Calculations on SiH2I2 adsorption on CoSi(100) terminated by both Co and Si, bearing 1.9 preadsorbed ethylcyclopentadienyl ligands per nm² (periodic surface cell of 1.56 square nanometres) with rev-vdW-DF2 (remark: it may split as it lands) yield a shortest interfacial I–Co bond, adsorbate I to surface Co of 2.58 Å, a shortest interfacial Si–Co bond, adsorbate Si to surface Co of 2.18 Å, a shortest interfacial H–Co bond, adsorbate H to surface Co of 1.54 Å, a maximum I-Si bond length within the adsorbate of 2.72 Å and a maximum Si-H bond length within the adsorbate of 1.82 Å.